Calculated properties

NbAl2Ga (I-4m2, tetragonal) by PW91 (remark: doubtful: it includes the strain energy of another functional's geometry) → enthalpy of mixing ΔH_mix from the I4/mmm end members NbGa3 and NbAl3 -1.435 meV per atom